DFT results

gaseous BMe3(PH3)⁺, doublet, cation of: trimethyl(phosphine)boron; ωB97X-D3(BJ); maximum C-B-P angle: 113 °